Q: What does rev-vdW-DF2 give for MgSn2ZnO4 (Imm2) (at 3 GPa)?
A: The volume is 16 Å³ per atom.